Simulation summary

amorphous InGaZnO4 generated with a cooling rate of 270 K/ps, O atom (bonded to 2 In and 1 Ga; 3.37 Å from the defect) at interstitial H (charge -1; as H on metal; nearest metals Zn at 1.6 Å, In at 1.8 Å, Zn at 3.0 Å, Ga at 3.2 Å and In at 3.3 Å); r²SCAN (remark: such values missed their lab check; a learned potential made the glass; usually not the lowest form at this charge; includes a lasting rearrangement of the glass); quadrupole coupling C_Q of ¹⁷O: 5.89 MHz; field-gradient asymmetry η: 0.29
amorphous InGaZnO_x (In/Ga/Zn molar ratio 1/4/1), O atom (bonded to 1 In and 2 Ga; 2.62 Å from the defect) at interstitial H (charge +1; as a hydroxyl; nearest metals Ga at 2.4 Å, Ga at 2.5 Å, Ga at 2.6 Å, Ga at 2.6 Å and In at 2.7 Å); r²SCAN (remark: such values missed their lab check; a learned potential made the glass); quadrupole coupling C_Q of ¹⁷O: 5.11 MHz; field-gradient asymmetry η: 0.34
amorphous InGaZnO_x (In/Ga/Zn molar ratio 10/1/1), O atom (bonded to 3 In and 1 Ga at 1.89 to 2.22 Å), quenched, defect-free, sample ID 1; r2SCAN with semicore states (remark: such values missed their lab check; a learned potential made the glass); quadrupole coupling C_Q of ¹⁷O: -1.82 MHz